Simulation summary

Q: What does ωB97X-D3(BJ) give for the gas-phase silylation Rh(acac)(cod) + SiH2Cl2 → Rh(SiHCl2)(cod) + Hacac (Hacac: acetylacetone (enol), acac: acetylacetonate, cod: 1,5-cyclooctadiene)?
A: The H-O distance (new bond in the second product) is 1.01 Å and the H-O Mayer bond order (new bond in the second product) is 0.86.

Q: What does DFT-HSE06 give for Ba_Hf–Ta_Hf in monoclinic hafnium dioxide (charge -2, spin 1/2, about C1 symmetry, nucleus: Hf with 7 O at 2.04 to 2.24 Å, 4.02 Å from the atom with the most spin) (remark: hardly checked against measurements for such a metal; the isotropic part lacks core polarization)?
A: The principal ¹⁷⁷Hf hyperfine value (smallest in size) is 5.03 MHz, the principal ¹⁷⁷Hf hyperfine value (middle in size) is 5.29 MHz and the principal ¹⁷⁷Hf hyperfine value (largest in size) is 6.52 MHz.

Task: estimate the r2SCAN+rVV10 result for the band of the O-C stretch of CH3 bonded to O (mixed with the Si-O stretch of O bonded to Hf and Si; 2 modes per cell) at the reacting site after the step O-H* + O-Hf(OMe)3* → (O)2Hf(OMe)2* + MeOH (earlier: Hf(OMe)4 monomer binds at O-H and loses OMe as MeOH) on SiO2 (amorphous, surface OH: 4.1 nm⁻²) (slab model with a cell area of 1.5 nm²) (remark: not checked against measurements; one small patch, and a learned potential made the glass; the product may have lower forms).
Answer: infrared intensity (per cell, field normal to the surface) 500 km/mol

Q: What does rev-vdW-DF2 give for the reaction MoCp(CO)2(NO)(g) + 29/10 CH3OH(g) → Mo(s) + 4/5 CpH(g) + 59/10 HCHO(g) + 1/2 N2(g) (remark: this method missed its lab check, putting depositions too far uphill)?
A: The electronic reaction energy is 4.25 eV, the reaction free energy with each gas at 1 bar (200 °C) is 1.42 eV, the reaction free energy with each gas at 1 bar (300 °C) is 0.93 eV and the reaction free energy with each gas at 1 bar (400 °C) is 0.46 eV.

Task: estimate the DFT-r2SCAN result for Si_Al–Si_Al in theta-aluminium oxide (charge -2, Cs symmetry, atom: the defect's Si with the longer distance to its nearest O, with 3 O, 1 Si and 2 Al as neighbours).
Answer: on-site force constant (stiffest axis, with all other atoms held) 29.7 eV/Å², on-site force constant (middle axis, with all other atoms held) 27.8 eV/Å² and on-site force constant (softest axis, with all other atoms held) 23.0 eV/Å²

Q: What does HSE06 on r2SCAN geometries give for an In atom (neighbours O at 2.08, 2.11, 2.13, 2.25, 2.31 and 2.35 Å; nearest metal Ga at 3.00 Å; 6.2 Å from the defect) at an O vacancy holding one H (charge 0; as H on metal; the missing O was bonded to 1 In, 2 Ga and 1 Zn; nearest metals Ga at 1.8 Å, Ga at 2.2 Å, In at 2.4 Å, Zn at 2.9 Å and Ga at 3.6 Å) in In-Ga-Zn oxide (amorphous, 2:3:1 metal atomic ratio) (remark: a learned potential made the glass; it may ionize in a larger cell; this form is never the stable one in HSE06)?
A: The net s spin on the atom (in its PAW sphere) is 0.004 electrons, the net p spin on the atom (in its PAW sphere) is 0.001 electrons and the net d spin on the atom (in its PAW sphere) is 0.000 electrons.

Q: What does PBE0-D3(BJ)/SMD//B3LYP-D4 give for the reaction in which HF, acting with HCl, splits the Si–O bond of Si(OSiH3)(CH3)2–OSiH3 (a cluster model of a low-dielectric-constant organosilicate) in water (extra explicit H2O: 3, etchant: 1 mol/L, preassociated, mechanism: associative) (remark: this method missed its lab check; in ωB97M-V/SMD it lies below a neighboring minimum, so is no barrier from that side)?
A: The Gibbs energy of the second transition state relative to the separated reactants (Si-O breaks, 25 °C) is 77.9 kJ/mol.

Q: What does r2SCAN+rVV10//rev-vdW-DF2 give for the reaction Al(C2H5)2(hfac)* → Al(C2H5)(hfac)* + C2H5* on Al/Cu-terminated θ-CuAl2(101) (hfac: hexafluoroacetylacetonate) (remark: the same calculation in rev-vdW-DF2 missed its lab check; an earlier saddle may be higher; further bonds break past the saddle)?
A: The activation barrier from the adsorbed reactant is 0.35 eV and the energy of the transition state relative to the gas-phase reactant is -1.74 eV.

Task: estimate the DFT-r2SCAN result for the V_Ni–He complex in cubic trinickel aluminide (Ni3Al) (Pm-3m, cubic) (He with 4 Al and 8 Ni neighbors) (remark: run without spin, though r2SCAN would give the crystal moments; rough, from a coarse k-mesh).
Answer: relaxation volume 2.0 Å³

Q: What does DFT-PBEsol give for CoFe (Pm-3m) (in shear on (110) along [1-11], other stresses relaxed)?
A: The strain energy (at 17.5% shear strain) is 60.1 meV/atom, the strain energy (at 19.2% shear strain) is 68.7 meV/atom and the strain energy (at 21% shear strain) is 76.4 meV/atom.

Task: estimate the ωB97M-V/SMD//B3LYP-D4 result for Sn–O bond cleavage in Sn(OH)3-OSn(OH)3 (SnO2 cluster model) by HF2⁻ and NH4⁺ in aqueous solution (microsolvated by 3 additional H2O, c(preassociated etchant) = 1 mol/L, entering ligand first adds to the metal center) (remark: this method missed its lab check; includes the metal's uptake of water; the metal may hold too few waters; forms with a further bridge, which can be much lower, were left out).
Answer: Gibbs energy of the reactant complex relative to the separated reactants (25 °C) -87.9 kJ/mol, Gibbs energy of the first transition state relative to the separated reactants (Sn-F forms and H transfer, 25 °C) -79.0 kJ/mol, Gibbs energy of the first intermediate relative to the separated reactants (with the bond whole and a new group other than water on the metal, 25 °C) -126.0 kJ/mol, Gibbs energy of the second transition state relative to the separated reactants (Sn-F forms, 25 °C) -88.2 kJ/mol, Gibbs energy of the second intermediate relative to the separated reactants (with the bond whole and a new group other than water on the metal, 25 °C) -149.9 kJ/mol and Gibbs energy of the third transition state relative to the separated reactants (Sn-O breaks, 25 °C) -100.2 kJ/mol

Task: estimate the HSE06 on r2SCAN geometries result for a Zn atom (bonded to 4 O; 3.48 Å from the defect) at an O vacancy (charge 0; the missing O was bonded to 1 Ga and 2 Zn; nearest metals Zn at 1.6 Å, Zn at 1.6 Å, Ga at 1.6 Å, Zn at 3.3 Å and Zn at 3.4 Å) in amorphous Ga-Zn oxide (Ga:Zn = 1:2) (remark: such values missed their lab check; a learned potential made the glass).
Answer: quadrupole coupling C_Q of ⁶⁷Zn 36.9 MHz

Q: What does DFT-r2SCAN give for a Ga atom (with a share of the trapped electrons; neighbours O at 1.82, 1.85 and 1.88 Å; nearest metal In at 2.69 Å; 4.02 Å from the defect) at interstitial H (charge -1; as a hydroxyl; nearest metals In at 2.6 Å, In at 2.6 Å, In at 2.8 Å, In at 2.9 Å and Zn at 2.9 Å) in In-Ga-Zn oxide (amorphous, 10:1:1 metal atomic ratio) (remark: such values missed their lab check; a learned potential made the glass; metals trap two of the electrons, and in HSE06 such forms are almost never as stable as charge +1; includes a lasting rearrangement of the glass)?
A: The quadrupole coupling C_Q of ⁷¹Ga is 15.4 MHz and the field-gradient asymmetry η is 0.29.

Task: estimate the DFT-PBEsol result for polar Pca2₁ Hf0.5Zr0.5O2 with cation-site Sc and anion-site H fractions of 6.25% and 3.12% respectively (cell relaxed to zero stress, single Hf15Zr15Sc2O62H2 SQS, lowest-energy polarization inversion path found with no imposed uniformity, 32 f.u.) (remark: not checked against measurements).
Answer: switching barrier 48.6 meV per formula unit

Q: What does DFT-PBEsol give for anatase TiO2 with 1 La for Ti and 1 interstitial Li in 16 formula units (lowest arrangement found, stress-free, space group P1, the ideal anatase cell's axes a ≤ b, single domain at 0 K and fixed strain) (remark: the same calculation in r2SCAN+rVV10 missed its lab check; the cell is polar, so this may be a frozen ferroelectric's response)?
A: The mean static permittivity is 43.8, the static permittivity along a is 48.9, the static permittivity along b is 55.7 and the static permittivity along c is 26.9.

Task: estimate the r2SCAN+rVV10 result for the etch step (*Ge)GeBr3 + H2O(g) → *GeH + GeBr3(OH)(g) (H2O breaking the last Ge-Ge back bond) on hydrogen-terminated germanium (111) with one Ge-H bond per top-layer atom (lateral cell size: 1.25 nm²) (remark: its k-points omit Γ, so the gap may be too wide).
Answer: lowest unoccupied level of the slab (after the step, with any gaseous product gone, relative to vacuum) -3.20 eV